Simulation summary

With r²SCAN+rVV10, we obtain for germanium on the molybdenum site (Ge_Mo) in hexagonal molybdenum ditelluride (remark: this charge state isn't settled) a QTAIM charge of the Ge atom with the defect in the +1 charge state of 0.18 e.